| Formula | Space group | Theory | Remark | Energy of mixing ΔE$_{mix}$ (reference states: FrAg$_3$S$_2$ and FrAu$_3$S$_2$, both in space group P$\bar{3}$m1) [meV atom⁻¹] |
|---|---|---|---|---|
| Fr$_2$AgAu$_5$S$_4$ | P$\bar{1}$ | DFT-HSE06 | doubtful: it includes the strain energy of another functional's geometry | -5.747 |